First-principles data

the titanium copper sulfide TiCu3S4 [P-43m, #215] was studied in PBEsol (remark: without LO-TO splitting), where its highest optical phonon frequency at Γ equals 447 cm^-1. Within r²SCAN, Be2AsN3 [Cmc21, #36] (remark: without LO-TO splitting) is found to have a highest optical phonon frequency at Γ of 848 cm^-1. Mg2ZrN2 [P-3m1] (-3% uniaxial strain along [0001]) was studied in PBEsol (remark: without LO-TO splitting), where its highest optical phonon frequency at Γ equals 485 cm^-1. the rubidium palladium selenide Rb2Pd3Se4 [Fmmm, #69] was studied in rev-vdW-DF2 (remark: without LO-TO splitting), where its highest optical phonon frequency at Γ equals 249 cm^-1. the lanthanum gold silicide La2Au3Si [Pmm2, #25] was studied in PBEsol (remark: without LO-TO splitting), where its highest optical phonon frequency at Γ equals 312 cm^-1. the yttrium zinc phosphide YZnP [P-6m2, #187] was studied in HISS (remark: without LO-TO splitting), where its highest optical phonon frequency at Γ equals 346 cm^-1. MgCaSrAsSb [Cmc21, #36] was studied in PBEsol (remark: without LO-TO splitting), where its highest optical phonon frequency at Γ equals 271 cm^-1. Within SevenNet-0 (machine-learned potential), the vanadium niobium molybdenum phosphide VNbMoP3 [R3, #146] (biaxial ε_∥ = +0.8%, (0001) plane) (remark: without LO-TO splitting) is found to have a highest optical phonon frequency at Γ of 326 cm^-1. the Ir-Pt-Al compound IrPt2Al2 [P-3m1, #164] (under an applied pressure of 10 GPa) was studied in PET-OMAD-S (machine-learned potential) (remark: without LO-TO splitting), where its highest optical phonon frequency at Γ equals 396 cm^-1. Re3Ga [Fm-3m] (on the lattice of Mn3Ga) was studied in HSE06 (remark: without LO-TO splitting), where its highest optical phonon frequency at Γ equals 158 cm^-1. Within r²SCAN+D3(BJ), SbNS2Cl6 [Immm] (at 1.5 GPa) (remark: without LO-TO splitting) is found to have a highest optical phonon frequency at Γ of 1556 cm^-1. ZrAuZn4 [P6/mmm] (-0.8% biaxial strain in the (11-20) plane) was studied in PBEsol (remark: without LO-TO splitting), where its highest optical phonon frequency at Γ equals 233 cm^-1. Within HSE06, the cobalt aluminum silicide Co2Al2Si [P-3m1, #164] (remark: without LO-TO splitting) is found to have a highest optical phonon frequency at Γ of 395 cm^-1. CoB2 (cobalt diboride) [Pmmn, #59] was studied in r²SCAN (remark: without LO-TO splitting), where its highest optical phonon frequency at Γ equals 759 cm^-1. Within PBEsol, TiV2Ir [P42/mmc] (remark: without LO-TO splitting) is found to have a highest optical phonon frequency at Γ of 373 cm^-1. FeScB2O6 [R-3, #148] was studied in HSE06 (remark: not the ground state; without LO-TO splitting), where its highest optical phonon frequency at Γ equals 1254 cm^-1.